Calculations on Cs3BAs2 (space group C2/c) with r2SCAN + spin-orbit coupling yield an undoped electrical conductivity over relaxation time along the best-conducting direction at 900 K of 0.00012 ×10¹⁸ per Ω m s, an undoped conductivity-to-relaxation-time ratio in the second most conductive principal direction at 900 K of 7.7e-05 ×10¹⁸ per Ω m s and a relaxation-time-normalized conductivity at 900 K (undoped, third-highest principal value) of 3.8e-05 ×10¹⁸ per Ω m s.
With DFT (r2SCAN), we obtain for PtSrSi3 (space group I4mm) a main component V_zz of the EFG tensor at Pt of -7.67 ×10²¹ V/m² and a η_Q(Pt) of 0.00.
Calculations on Ga6PtRh5 (space group Immm) with DFT (r2SCAN) yield a main component V_zz of the EFG tensor at Pt of 12.8 ×10²¹ V/m² and a η_Q(Pt) of 0.18.
With r2SCAN + spin-orbit coupling, we obtain for Co6Fe (space group R-3) a magnetocrystalline anisotropy energy per unit volume of 0.072 MJ/m³, a magnetocrystalline energy of 0.0050 meV per magnetic atom, an anisotropy field of 0.084 T, a hardness parameter κ of 0.14 and a theoretical maximum energy product of 139 kJ/m³.
Calculations on InNi2FeN (space group P4/mmm) with r2SCAN + spin-orbit coupling yield a m_orb(In) for M ∥ c of -0.002 Bohr magnetons and a m_orb(Fe) for M ∥ a of 0.016 Bohr magnetons.
Calculations on CuPdCl4 (space group P-1) with r2SCAN+rVV10 yield an electron effective mass at 3° from the c axis of 7.7 m₀ and an effective electron mass at 15° to the [110] direction of 10 m₀.
Calculations on 99Ru Mössbauer spectroscopy of Al2RuFe (space group I4/mmm) with DFT (r2SCAN) yield a Ru Mössbauer shift δ (w.r.t. Ru metal) of -0.29 mm/s, a Ru quadrupole coupling constant of 0.38 mm/s, a main component V_zz of the EFG tensor at Ru of 4.96 ×10²¹ V/m² and a η_Q(Ru) of 0.00.
Calculations on electron transport in ZnNaAs (space group P4/nmm) with HSE06 + spin-orbit coupling yield a Seebeck coefficient (1e+18 cm⁻³ doping, 600 K) of -362 uV/K, a Seebeck coefficient (1e+19 cm⁻³ doping, 600 K) of -212 uV/K and a Seebeck coefficient (1e+20 cm⁻³ doping, 600 K) of -124 uV/K.